Calculated properties

r2SCAN gives W3Ti4MoSi8 [Pm] (+1.6% biaxial strain in the (010) plane) a longest distance from W to its first shell of neighbours of 2.660 Å and a strain normal to the (010) plane of -1.910 %.

r2SCAN gives ordered AlW0.5Mo0.5 [C2/m] (+1% biaxial strain in the (001) plane) a longest distance from W to its first shell of neighbours of 3.255 Å and a strain normal to the (001) plane of -0.612 %.

PBE gives WMo2 [Fmmm] a longest distance from W to its first shell of neighbours of 2.750 Å.

PBE gives NbW6 [Fmmm] (-1% uniaxial strain along [001]) a longest distance from W to its first shell of neighbours of 3.234 Å and a mean transverse strain of 0.304 %.

r2SCAN+D3(BJ) predicts that W2Mo2S3Te5 [Pm] (+1.5% uniaxial strain along [100]) has a longest distance from W to its first shell of neighbours of 2.738 Å and a mean transverse strain of -0.298 %.

rev-vdW-DF2 gives W3MoS5Se3 [Pm] (at 6 GPa) a longest distance from W to its first shell of neighbours of 2.522 Å and a change in volume of -8.655 %.

PBE+D3(BJ) gives WMo3S8 [Pmm2] a longest distance from W to its first shell of neighbours of 2.405 Å.

PBE gives Ta2WPtSi4 [Pm] (-0.75% uniaxial strain along [010]) a longest distance from W to its first shell of neighbours of 2.628 Å and a mean transverse strain of 0.355 %.

PBE predicts that WMoO6 [Pmm2] has a longest distance from W to its first shell of neighbours of 1.908 Å.

PBEsol predicts that monoclinic WO3 [P2_1/c] (+2% uniaxial strain along [010]) has a longest distance from W to its first shell of neighbours of 2.043 Å and a mean transverse strain of -0.246 %.

r2SCAN gives WTi3O8 [C2/m] (+2% biaxial strain in the (001) plane) a longest distance from W to its first shell of neighbours of 2.007 Å and a strain normal to the (001) plane of -2.592 %.

r2SCAN gives W2Mo2BP [P2_1] (+1% uniaxial strain along [100]) a longest distance from W to its first shell of neighbours of 2.433 Å and a mean transverse strain of -0.305 %.

r2SCAN gives WTiO4 [Pmmm] (-1.5% biaxial strain in the (100) plane) a longest distance from W to its first shell of neighbours of 2.021 Å and a strain normal to the (100) plane of 1.541 %.

r2SCAN predicts that HfWO4 [Cmmm] has a longest distance from W to its first shell of neighbours of 2.054 Å.

rev-vdW-DF2 predicts that WTiMo2Te8 [Cm] (+0.5% biaxial strain in the (100) plane) has a longest distance from W to its first shell of neighbours of 2.746 Å and a strain normal to the (100) plane of -0.492 %.

PBE predicts that WVO4 [P21/c] (-1.6% biaxial strain in the (010) plane) has a longest distance from W to its first shell of neighbours of 1.977 Å and a strain normal to the (010) plane of 1.812 %.

r2SCAN predicts that TaW5N6 [Pm] (+1.6% biaxial strain in the (001) plane) has a longest distance from W to its first shell of neighbours of 2.299 Å and a strain normal to the (001) plane of -1.354 %.

PBE gives W2MoSi6 [C2/m] (-1.2% uniaxial strain along [001]) a longest distance from W to its first shell of neighbours of 2.638 Å and a mean transverse strain of 0.233 %.

PBEsol predicts that ordered Ta0.5Nb0.5W [P2/m] (-1% biaxial strain in the (001) plane) has a longest distance from W to its first shell of neighbours of 2.813 Å and a strain normal to the (001) plane of 1.244 %.

PBEsol gives TaWN2 [Pmm2] (+1% biaxial strain in the (010) plane) a longest distance from W to its first shell of neighbours of 2.218 Å and a strain normal to the (010) plane of -0.559 %.

r2SCAN gives ordered W0.6Mo0.4 [C2/m] (-0.8% biaxial strain in the (001) plane) a longest distance from W to its first shell of neighbours of 2.743 Å and a strain normal to the (001) plane of 0.622 %.

PBE+D3(BJ) gives ordered W0.25Mo0.75Te2 [Pm] (at 2 GPa) a longest distance from W to its first shell of neighbours of 2.851 Å and a change in volume of -3.435 %.

r2SCAN+D3(BJ) predicts that WReS4 [Cm] (+1.5% biaxial strain in the (100) plane) has a longest distance from W to its first shell of neighbours of 2.447 Å and a strain normal to the (100) plane of -1.114 %.

PBEsol predicts that NbW [Cmmm] (-0.75% uniaxial strain along [010]) has a longest distance from W to its first shell of neighbours of 2.788 Å and a mean transverse strain of 0.282 %.